At the HSE03 level, F6K2MgMn (space group C2/m, No. 12) shows a net magnetic moment μ of 0.5 μB per atom.

According to LDA, a (111) slab of Co (space group Fm-3m, No. 225) (thickness t = 6.0 Å) has a net magnetic moment μ of 1.6 μB per atom.

At the PBEsol level, a (11-20) slab of Cr2SbTe (space group P-6m2, No. 187) (thickness t = 4.0 Å) shows a net magnetic moment μ of 1.6 μB per atom.

At the PBEsol level, a two-dimensional structure of O4TiV shows a net magnetic moment μ of 0.2 μB per atom.

At the r2SCAN level, a (100) slab of CoRuSi2 (space group P21, No. 4) (thickness t = 9.2 Å) shows a net magnetic moment μ of 0.1 μB per atom.

According to PBEsol, Nb2O8TiZr (space group Pm, No. 6) has a net magnetic moment μ of 0.1 μB per atom.

According to PBEsol, the (001) surface of bcc Fe (space group Im-3m) (7.2 Å film) has a net magnetic moment μ of 2.6 μB per atom.

At the PBE level, a (001) slab of O8VZr3 (space group Immm, No. 71) (thickness t = 6.8 Å) shows a net magnetic moment μ of 0.1 μB per atom.

According to MS2, Au4CoCuSn2 (space group I4mm, No. 107) has a net magnetic moment μ of 0.2 μB per atom.

According to PBE+U, HfTiV2O8 (space group P2) has a net magnetic moment μ of 0.2 μB per atom.

According to PBEsol, Co3FeNi3Pt (space group C2/m, No. 12) has a net magnetic moment μ of 1.2 μB per atom.

At the LDA+U level, Sr2SbVO6 (space group Amm2) shows a net magnetic moment μ of 0.1 μB per atom.